DFT results

crystal & space group & theory & enthalpy of formation [eV/atom] \\
\hline
Zr₃PtAl₃Si₂ & P-62m, #189 & LDA & -0.87 \\